Task: estimate the ωB97X-D3(BJ) result for gaseous VHEt3⁺ (triplet, rearranged, cation of: triethylhydridovanadium).
Answer: V Hirshfeld charge 0.38 e and Hirshfeld spin density on V 1.94

Task: estimate the ωB97X-D3(BJ) result for gaseous VCl3(OSiMe3)⁻ (triplet, anion of: trichloro(trimethylsiloxo)vanadium).
Answer: V Hirshfeld charge 0.31 e, Hirshfeld q_min(Cl) -0.33 e, most positive chlorine Hirshfeld atomic charge -0.30 e, Hirshfeld charge of the trimethylsilanolate ligand -0.36 e, Hirshfeld spin density on V 1.80 and per-atom Cl Hirshfeld spin population 0.05